[r2SCAN] HfMn₄P₂ (space group #136): states at the Fermi level = 0.73 per eV per atom
[r2SCAN] La₂YAl₂ (space group #71): colour CIELAB (L*) = 80, colour CIELAB (a*) = 1, colour CIELAB (b*) = 1, colour CIELAB (C*) = 1
[r²SCAN+U] CuTiTeO6 (space group C2/c): computed least direct gap = 2.02 eV, computed band gap with spin-orbit coupling = 1.93 eV
[r²SCAN+U] Cs₂Fe₂O(PO₄)₂ (space group #2): hole mass (at 14° from the normal to the ab plane) = 12 m_e, hole mass (at 14° from a) = 21 m_e, hole mass (at 11° from the normal to the ac plane) = 42 m_e